1. Ca6NbO8 (space group Fm-3m), neutral O vacancy (5-fold site), 30-atom cell: r²SCAN average DOS within approximately ±0.4 eV of the Fermi level 0.384 states/eV per atom
2. indium bismuthide (space group P4/nmm), Mn_In, substituted fraction x = 1/16: r2SCAN+rVV10 (remark: doubtful) average DOS within approximately ±0.4 eV of the Fermi level 0.378 states/eV per atom
3. Ir2Rh3Co5 (space group P3m1), Fe_Co (site 3 of 5), 6.67% Fe doping: PBEsol average DOS within approximately ±0.4 eV of the Fermi level 1.240 states/eV per atom, spin polarisation of the electronic states near the Fermi level -7.75 %, net spin magnetization integrated over the cell 26.25 μ_B, maximum local spin moment 2.592 μ_B
4. Pd2Cu2Ag3 (space group Cm): SOGGA average DOS within approximately ±0.4 eV of the Fermi level 0.300 states/eV per atom, mixing energy relative to Pd2Ag5 and Pd2Cu5 in the C2/m structure 53.36 meV per atom